Simulation summary

nickel monosilicide (space group Pnma), added S atom, on a Ni site, having kicked out the Ni atom | GGA-PBEsol (remark: not checked against measurements; a host atom left its site as it relaxed) | formation energy relative to that of S's most stable site (extreme Ni-rich limit, where a native defect costs no energy) 3.40 eV | formation energy relative to that of S's most stable site (extreme Si-rich limit, where a native defect costs no energy) 1.84 eV | formation energy relative to that of S's most stable site (chemical potentials midway between their two extremes) 2.36 eV